Si, zinc-vacancy complex (ZnSi–VSi), charge -1, spin 1/2, about Cs symmetry, nucleus: Si with 4 Si at 2.36 to 2.38 Å, 4.01 Å from the atom with the most spin / DD-PBE0 on HSE06 geometries / net spin on the atom (in its Voronoi cell) 0.015 electrons